First-principles data

α-SnO (P4/nmm) / r2SCAN+rVV10 (remark: doubtful: it includes the strain energy of another functional's geometry) / energy relative to the Cmc21 structure -154.4 meV/atom